Within transition-state theory on optB88-vdW//r2SCAN+rVV10, the reaction Ru(tmm)(CO)3 → Ru(tmm)(CO)2* + CO (Ru(tmm)(CO)3 = tricarbonyl(trimethylenemethane)ruthenium) on aminated monoclinic HfO2(001), with 3.8 bridging NH2 and 3.8 bridging OH per nm² (1.06 nm² cell, gas at 10 Pa) (remark: r2SCAN+rVV10 missed its lab check on sticking probabilities; a lower path may exist; a lower, reacted state exists; the slab has a lower form) is found to have an Arrhenius activation energy of the reaction from the adsorbed state at 250 °C of 1.57 eV, a log10 k<sub>fwd</sub> (k<sub>fwd</sub> in s⁻¹, adsorbed reactant) at 250 °C of -1.4, a log10 of the back-reaction rate constant in s⁻¹ at 250 °C of 9.5 and a log10 of the probability of reaction per gas-surface collision at 250 °C of -13.1.